Computed values

hydroxylated wurtzite ZnO(0001), OH_br density = 5.6 nm⁻² (br = bridging), reaction O-H* + SnMe4 → O-SnMe3* + CH4 (first ligand exchange), 1.08 nm² supercell by r²SCAN+rVV10 (remark: the polar slab has an unscreened field) -> interatomic distance of the newly created Sn-O bond in the reaction product 1.98 Å